DFT results

| Crystal | Symmetry | Case | Functional | Interatomic distance d_Mg–C from the defect Mg, averaged over 4 adjacent C atoms [Å] |
|---|---|---|---|---|
| 4H-SiC | P6_3mc, #186 | defect pair of a magnesium atom occupying a silicon lattice site and a gallium atom occupying a silicon lattice site, polytype 4H, total charge Q = 0, local symmetry Cs | PBEsol at r²SCAN's lattice | 2.107 |